Simulation summary

* wurtzite MgSe (P63mc): PBEsol elastic constant C33 67.98 GPa, elastic constant C44 13.68 GPa, Poisson's ratio (Hill average) 0.363, longitudinal speed of sound in a polycrystal 4.527 km/s, transverse speed of sound in a polycrystal 2.099 km/s, elastic Debye temperature 237.1 K
* rutile-type ZrO2 (#136): r²SCAN elastic constant C33 467.6 GPa, elastic constant C44 99.34 GPa, Poisson's ratio (Hill average) 0.299; vs lab value: ZrO2 (phase not stated): Poisson's ratio 0.31 (engineering ceramic)
* trigonal ordered AlAs0.5P0.5 (#156): r²SCAN elastic constant C33 173.2 GPa, elastic constant C44 38.21 GPa, Poisson's ratio (Hill average) 0.262, Vickers hardness (empirical estimate) 7.069 GPa, longitudinal speed of sound in a polycrystal 6.888 km/s, transverse speed of sound in a polycrystal 3.912 km/s
* wurtzite InP (#186): PBE elastic constant C33 119.0 GPa, elastic constant C44 25.92 GPa, Poisson's ratio (Hill average) 0.277, Vickers hardness (empirical estimate) 4.669 GPa, longitudinal speed of sound in a polycrystal 4.704 km/s, transverse speed of sound in a polycrystal 2.611 km/s; vs lab value: InP (F-43m): Poisson's ratio 0.36, microindentation hardness 4.1 GPa, longitudinal speed of sound 5.13 km/s, transverse speed of sound 3.1 km/s